Simulation summary

AgAu3Bi2 [R-3m], (01-15) face
functional: r2SCAN+rVV10
remark: perhaps lowered by a distortion
surface energy: 0.93 J/m2

TaNiB2 [Pnma], (2 0 1) face, non-spin-polarized
functional: DFT (r2SCAN)
surface energy: 3.07 J/m2

MgMnTa4O12 [Cmmm], (2 0 1) face
functional: DFT (r2SCAN)
surface energy: 1.20 J/m2

KPt4Ge12 [Im-3], (301) surface
functional: DFT (r2SCAN)
surface energy: 0.85 J/m2

Ag2Mg2AlV3O12 [Cc], (120) surface
functional: DFT-PBEsol
surface energy: 0.69 J/m2

Pt2Ge [P-3], (02-21) face
functional: DFT (r2SCAN)
surface energy: 1.27 J/m2

Sc8Ti13C19 [P-3], (12-32) face
functional: DFT (r2SCAN)
surface energy: 1.62 J/m2

ZnInAsSe3 [Pmn2_1], (1 0 0) face
functional: r2SCAN+rVV10
surface energy: 0.21 J/m2

Al2V4O9 [P-3c1], (11-20) face
functional: DFT (r2SCAN)
surface energy: 1.76 J/m2

Rb2Ta2MoTeO12 [C2], (20-1) surface
functional: DFT (r2SCAN)
surface energy: 0.94 J/m2

Mg2SnP2Te [I-4m2], (1 0 1) face
functional: r2SCAN+rVV10
surface energy: 0.74 J/m2

Cs2CdSe2 [Ibam], (0 1 0) face
functional: r2SCAN+rVV10
surface energy: 0.21 J/m2